According to PBEsol+D3(BJ), the Pb3GeSn2 (010) surface in Imm2, No. 44 (13.9 Å thick) (remark: doubtful: it includes the strain energy of another functional's geometry) has a surface energy of 0.72 J/m2.
According to PBE0@PBE, the (010) face of sinoite (disilicon dinitride oxide) (8.3 Å thick) has a VBM depth below vacuum of 7.87 eV.
According to LDA, the PdPtFe2 (110) surface in Pmmm, No. 47 (8.7 Å thick) has an average DOS within approximately ±0.2 eV of the Fermi level of 0.974 states/eV per atom, a spin polarisation near the Fermi level of -59.37 % and a max. atomic spin moment m_s of 2.950 μ_B.
According to BLYP, the tin (110) surface in Fm-3m, No. 225 (5.1 Å thick) has an average DOS within approximately ±0.2 eV of the Fermi level of 0.695 states/eV per atom.